Computed values

Na₂ThAs₂ (P3̄m1, #164) | mBJ | hole effective mass mh* harmonically averaged over directions 1.209 m_0
BiScF₆ (R3̄, #148) | HSE06 (remark: doubtful) | hole effective mass mh* harmonically averaged over directions 0.825 m_0
BiSbIn₂S₆ (Pm, #6) | r2SCAN | hole effective mass mh* harmonically averaged over directions 0.894 m_0 | largest normal-mode wavenumber at the simulation cell's Brillouin-zone center 302.2 1/cm
KAgH₂F₄ (I422, #97) | r2SCAN (remark: doubtful) | hole effective mass mh* harmonically averaged over directions 3.781 m_0
KRbLi₂Cd₂O₄ (Cm, #8) | PBEsol | hole effective mass mh* harmonically averaged over directions 0.928 m_0 | modulus of rigidity (Hill average) 31.07 GPa | Young's modulus E in the Hill approximation 79.97 GPa | largest normal-mode wavenumber at the simulation cell's Brillouin-zone center 498.4 1/cm | E_mix (ref. RbLiCdO₂ and KLiCdO₂, both P3m1) 3.762 meV atom⁻¹ | VRH Poisson's ratio 0.287
Cs₂CoS₂F (P3̄m1, #164) | WC | hole effective mass mh* harmonically averaged over directions 2.495 m_0
SrAs₂Se₂S₂ (P1, #1) | optB88-vdW (remark: doubtful) | hole effective mass mh* harmonically averaged over directions 1.297 m_0
AlIn₂GaTe₂SeS (Cm, #8) | r2SCAN+D3(BJ) | hole effective mass mh* harmonically averaged over directions 0.391 m_0 | largest normal-mode wavenumber at the simulation cell's Brillouin-zone center 372.8 1/cm | E_mix (ref. In₃GaTe₂SeS and Al₃GaTe₂SeS, both Cm) 3.385 meV atom⁻¹
Hg₃Mg₄Se₇ (R3, #146) | SOGGA | hole effective mass mh* harmonically averaged over directions 0.271 m_0
aluminium monoxycarbide (I4̄2d, #122) | rMS-RPBEl | hole effective mass mh* harmonically averaged over directions 1.289 m_0
NaRhTe₂ (R3̄m, #166) | PBEsol (remark: doubtful: the gap is so narrow that the bands may be inverted) | hole effective mass mh* harmonically averaged over directions 0.562 m_0
KNaYScS4 (P2/m) | SOGGA | hole effective mass mh* harmonically averaged over directions 0.503 m_0
ZnAl2SeTe3 (P1) | LDA (remark: doubtful) | hole effective mass mh* harmonically averaged over directions 0.324 m_0
AgScS₂ (I4̄2d, #122) | PBEsol | hole effective mass mh* harmonically averaged over directions 1.110 m_0 | modulus of rigidity (Hill average) 8.69 GPa | Young's modulus E in the Hill approximation 24.95 GPa | elastic stiffness coefficient c11 69.54 GPa | elastic stiffness coefficient c12 57.57 GPa | elastic stiffness coefficient c13 62.87 GPa
K₂MgSnS₄ (I4̄2m, #121) | LDA | hole effective mass mh* harmonically averaged over directions 1.000 m_0
Pb₅SSe₄ (I4/mmm, #139) | BEEF-vdW | hole effective mass mh* harmonically averaged over directions 0.163 m_0
LiAg₂La₃O₆ (C2/m, #12) | AM05 (remark: doubtful) | hole effective mass mh* harmonically averaged over directions 1.761 m_0
Ag₃Tl₂BiO₆ (C2/m, #12) | r2SCAN | hole effective mass mh* harmonically averaged over directions 2.350 m_0 | largest normal-mode wavenumber at the simulation cell's Brillouin-zone center 537.8 1/cm
CaMgTi2O6 (R3) | revTPSS (remark: doubtful) | hole effective mass mh* harmonically averaged over directions 1.965 m_0
KAlSiO₄ (I4̄, #82) | r2SCAN+D4 | hole effective mass mh* harmonically averaged over directions 2.460 m_0
Ca₂MnO₃ (P3̄m1, #164) | r2SCAN (remark: doubtful) | hole effective mass mh* harmonically averaged over directions 1.552 m_0
Na4RaP2 (R-3m) | PBEsol | hole effective mass mh* harmonically averaged over directions 0.796 m_0 | modulus of rigidity (Hill average) 19.00 GPa | Young's modulus E in the Hill approximation 47.09 GPa | elastic stiffness coefficient c11 63.07 GPa | elastic stiffness coefficient c12 21.14 GPa
Pb6S2TeSe3 (Amm2) | r2SCAN | hole effective mass mh* harmonically averaged over directions 0.199 m_0
Ca₃PtO₄ (I4/mmm, #139) | LDA (remark: doubtful) | hole effective mass mh* harmonically averaged over directions 1.744 m_0